Simulation summary

WPd$_3$ (space group Pmmm, orthorhombic) was studied in r2SCAN meta-GGA, where its calculated energy gap equals 0.00 eV.

Within HSE06 hybrid DFT, PdSi$_{15}$B$_8$P$_8$ (space group C2, monoclinic) is found to have a calculated energy gap of 0.00 eV.

A (10$\bar{1}$0) slab of Pd$_2$BiTe (space group P$\bar{6}$m2, hexagonal) was studied in RPBE, where its γ$_{surf}$ equals 0.40 J/m2.

In the lab, TiNb2O7 (monoclinic, C2/m) shows a density of 4.34 g/cm³. Within HSE06 hybrid DFT, TiNb$_2$O$_7$ (space group Cm, monoclinic) is found to have a calculated minimum direct band gap of 3.86 eV, a calculated SOC-corrected band gap of 3.69 eV, a ρ of 4.33 g/cc and an energy above the lowest-energy combination of other phases of 11 meV per atom.